Simulation summary

formula & space group & case & theory & remark & DOS within ~0.4 eV of EF [states/eV per atom] \\
\hline
Al7Zn2Y3 & R-3m & neutral Al-on-Zn antisite, 48-atom supercell & r2SCAN meta-GGA & doubtful & 0.328 \\